Calculated properties

Compound	Symmetry	Case	Method	Remark	Initial-state Hf 4f binding-energy shift from the perfect crystal (one atom 3.3 Å from the defect's centre) [eV]	Initial-state Hf 4f binding-energy shift from the perfect crystal (mean over 2 atoms 3.5 Å from the defect's centre, the 3rd highest in value of 3 sorts there) [eV]	Initial-state Hf 4f binding-energy shift from the perfect crystal (mean over 2 atoms 3.5 Å from the defect's centre, the 2nd highest in value of 3 sorts there) [eV]	Initial-state Hf 4f binding-energy shift from the perfect crystal (one atom 3.5 Å from the defect's centre, the highest in value of 3 sorts there) [eV]	Initial-state Hf 4f binding-energy shift from the perfect crystal (one atom 3.6 Å from the defect's centre) [eV]	Initial-state Hf 4f binding-energy shift from the perfect crystal (one atom 4.0 Å from the defect's centre) [eV]
monoclinic HfO2	P21/c	Pb on Hf's site, charge -2	r2SCAN meta-GGA	such values missed their lab check, which had only other elements; the frozen core may make Hf's shifts 10 to 20% too large	-0.54	-0.51	-0.42	-0.36	-0.41	-0.55